First-principles data

L12 CrNi3 [Pm-3m], -1% uniaxial strain along [001] by r2SCAN -> volumetric mass density 8.645 g/cm3, mean nearest-neighbour distance 2.487 Å, shortest Cr–neighbor distance in the first coordination shell 2.487 Å, longest Cr bond length in the first coordination shell 2.504 Å, average strain perpendicular to the loading direction 0.394 %
VNb2CN2 [I4/mmm], on the lattice of TiNb2CN2 by PBEsol+DMFT -> maximum PM-phase persistent d-shell moment 0.485 μB, maximum instantaneous local moment of a d shell 1.849 μB, quasiparticle mass renormalization 1.395
Mg4ZnCdO6 [C2/m] by SevenNet-0+D3(BJ) (machine-learned potential) -> cell volume per atom 10.1 Å³ per atom
LiTaIrAl [F-43m], under 8 GPa pressure by LDA -> calculated minimum direct energy gap 1.230 eV